| Formula | Space group | Case | Theory | Result |
|---|---|---|---|---|
| V-W compound VW | P$\bar{3}$m1 | 3:3 superlattice | HSE12s+SOC | computed bandgap energy 0.00 eV |
| Rh$_4$Bi$_4$SeS$_3$ | R3 | - | DFT-PBEsol | K$_0$ 127 GPa |
| Hf-Li-In compound Hf$_2$LiIn | P4/mmm | - | PET-OMat-S (machine-learned potential) | cell volume per atom 20.0 Å³ per atom |
| Mn-Ru-Ni-Ga compound MnRuNiGa | I$\bar{4}$m2 | - | DFT-HSE06 | cell volume per atom 13.1 Å³ per atom |